KCN [I4mm]; DFT (r2SCAN); ΔE_f: -0.37 eV per atom [experiment: KCN (Fm-3m): formation enthalpy = -26.9 kcal/mol (298 K)]